Boltzmann equation in the hybrid HSE06, with Ge's mass set to 28.1 run on MgGeN2 (magnesium germanium nitride) (I-42d), temperature: 300, mass of: Ge, mass: 28.1 finished: average lattice thermal conductivity at 300 K from the Boltzmann transport equation (HSE06, mass of one element changed) = 85.00 W/m·K, κL along the highest-κL direction with one element's mass modified (BTE, HSE06, 300 K) = 86.83 W/m·K, lattice thermal conductivity along the least conductive direction at 300 K (BTE, HSE06, atomic mass of one element changed) = 84.09 W/m·K, ratio of maximum to minimum directional lattice thermal conductivity at 300 K from the Boltzmann transport equation with HSE06 and a modified atomic mass for one element = 1.03, average isotopically pure lattice thermal conductivity at 300 K (BTE, HSE06, atomic mass of one element changed) = 93.54 W/m·K, mean relative phonon linewidth at 300 K (BTE, HSE06, one element's mass changed) = 0.30 %
r²SCAN run on CaLa3Al6Th4Si6O10 (R3m), (0001) surface finished: E_surf = 1.0 J/m2
r²SCAN run on BSc2SeSi (P-6m2), (20-23) slab finished: E_surf = 1.3 J/m2
r2SCAN with the coupling to phonons run on Be2C5V4 (P-3m1) finished: γ (r2SCAN) = 10.25 mJ/(mol K²)
Meep, on r2SCAN run on Al3IrTa2 (P63/mmc) finished: photomask dense-line image contrast = 95.8 %, mask-induced best-focus difference between two pitches = 6.1 nm
r²SCAN run on Cu2S2Se2SnZn (Fmm2), (101) slab (remark: may be polar) finished: E_surf = 0.5 J/m2
r2SCAN+U run on Mg2O6ScTa (R3) finished: volume per atom = 11 Å^3/atom
r²SCAN run on CoFePt2 (P4/mmm) finished: volume per atom = 14 Å^3/atom
r²SCAN run on AlOs2Ti (P4/mmm), (100) slab finished: E_surf = 2.9 J/m2
isotropic Eliashberg theory in r2SCAN run on B2CNi2Sm (I4/mmm) finished: superconducting transition temperature from isotropic Eliashberg theory = 0.7 K
r²SCAN run on Na4O5W (P21/c) finished: G = 50 GPa, Young's modulus = 120 GPa
r²SCAN run on B2MnMo2 (P4/mbm), (310) slab finished: E_vac − EF = 4.3 eV
HSE run on Tm15H4O15F11 (P3m1) (remark: 4f levels left out) finished: calculated smallest direct band-gap energy Eg,dir = 4.80 eV, bandgap calculated with spin–orbit coupling (SOC) = 3.81 eV
r²SCAN run on Al5Cu3Y2 (P4mm) finished: G = 55 GPa, Young's modulus = 140 GPa
r²SCAN run on GaO (gallium monoxide) (Pbca) finished: G = 49 GPa, Young's modulus = 124 GPa
r²SCAN run on GeO4Ru (Cmmm), temperature: 300 (remark: without scattering by spins) finished: phonon thermal conductivity κph in the direction where it is highest, from the Boltzmann equation with r2SCAN at 300 K = 63.68 W/m·K, isotopically pure average lattice thermal conductivity at 300 K (r2SCAN, BTE) = 49.75 W/m·K, lattice thermal conductivity along the a axis at 300 K from the Boltzmann transport equation with r2SCAN = 38.07 W/m·K, lattice contribution to the thermal conductivity along b at 300 K (Boltzmann transport, r2SCAN meta-GGA) = 39.37 W/m·K, lattice contribution to the c-axis thermal conductivity at 300 K from Boltzmann transport theory at the r2SCAN level = 63.68 W/m·K
r²SCAN run on Cr6Ge3SiV6 (Pa-3) finished: volume per atom = 12 Å^3/atom
r²SCAN run on TlBiTe2 (thallium bismuth telluride) (R3m) (remark: without spin-orbit coupling) finished: calculated band gap Eg = 0.8 eV
r²SCAN run on Sr3SiO5 (tristrontium silicate) (P4/ncc), (100) slab finished: E_surf = 1.0 J/m2
a fit to the RPA's screening (on r2SCAN's bands) run on Al5BiSb4 (R3m) finished: screening parameter = 1.13 Å⁻¹
r2SCAN+rVV10 run on AgCsSiTe3 (P213) finished: density ρ = 4.86 g/cm³, E_compound − E_competing phases = 79 meV per atom, E_coh = 3.12 eV per atom
r²SCAN run on Al2MoO6 (P42/mnm), (110) surface finished: E_surf = 0.8 J/m2
r2SCAN+rVV10 run on Na2Pb3Cl8 (C2/m) finished: volume per atom = 29 Å^3/atom
r2SCAN+U run on K3Ni2O6Sb (P63/mcm) finished: formation energy per atom = -1.6 eV per atom
r²SCAN run on Hf5MoN6 (C2/m) finished: volume per atom = 11 Å^3/atom
r²SCAN run on La6O26Sr21 (Immm), (103) slab finished: E_surf = 0.8 J/m2
r²SCAN run on K5Te (Pmmn) finished: net magnetic moment μ = 0.0 μB/atom
r²SCAN run on CdIn3Sn2 (P4/mmm) finished: charge-current spin polarization Pj (majority spin positive) = 0.00 %, minimum plasma frequency over all directions = 7.52 eV, largest plasma energy ħω_p along any direction = 8.64 eV, ρ0λ = 9.6 10⁻¹⁶ Ω m², resistivity–mean free path product along the most favorable axis = 8.9 10⁻¹⁶ Ω m², product of bulk resistivity and mean free path along the least favourable axis = 11.6 10⁻¹⁶ Ω m²
r²SCAN run on In8Pb2Tl (I4/mmm) finished: G = 4 GPa, Young's modulus = 11 GPa
r²SCAN run on WRe3C2 (P3m1) finished: √⟨v_F²⟩ = 4.79 10⁵ m/s, ωp (E ∥ a) = 4.44 eV, plasma frequency for light polarized along b = 4.44 eV, plasma frequency along the c axis = 3.36 eV
r²SCAN run on AgO7Si2Ta (P4bm), (001) slab (remark: may be polar) finished: E_surf = 0.7 J/m2
r²SCAN run on Ta2CN (P63/mmc) finished: B0 = 341 GPa